DFT results

Task: estimate the r2SCAN+rVV10 result for Mg3TeS2 (Cmc21, orthorhombic).
Answer: shear modulus of elasticity 17 GPa and E 47 GPa

Q: What does DFT (r2SCAN) give for V4C3N (R-3m)?
A: The shear modulus of elasticity is 180 GPa and the E is 456 GPa.

Q: What does r2SCAN+U give for YTi3O6 (Ia-3, cubic)?
A: The shear modulus of elasticity is 63 GPa and the E is 170 GPa.

Task: estimate the DFT (r2SCAN) result for BaMnO2 (C2/c, monoclinic).
Answer: shear modulus of elasticity 53 GPa and E 133 GPa